When ZrTa2NbSi2 (Cm) is calculated with DFT-r2SCAN, the room-temperature resistivity is 34.5 uOhm cm.
When orthorhombic TaMoIrPt (Pmmm, No. 47) is calculated with DFT-PBEsol, the room-temperature resistivity is 8.8 uOhm cm.
When cubic Na (Im-3m, No. 229) is calculated with DFT-PBEsol, the room-temperature resistivity is 3.7 uOhm cm. In experiments on it, the resistivity is 4.2 μΩ cm (DC).
When InAg6Al (P-6m2) is calculated with DFT-r2SCAN, the room-temperature resistivity is 6.9 uOhm cm.
We ran DFT-PBEsol on hexagonal ZrO (P-62m, No. 189) (keeping the TiO lattice) and found that its room-temperature resistivity is 10.8 uOhm cm.
We ran DFT-PBEsol on Pt7In (Fm-3m) and found that its room-temperature resistivity is 13.6 uOhm cm.
When tetragonal TiZr₂Al (I4/mmm, No. 139) is calculated with DFT-PBEsol, the room-temperature resistivity is 43.4 uOhm cm.
We ran DFT-PBEsol on tetragonal AuCu (I4₁/amd, No. 141) and found that its room-temperature resistivity is 3.0 uOhm cm. When AuCu (Fm-3m) is measured, the resistivity is 14 μΩ cm (atomically disordered).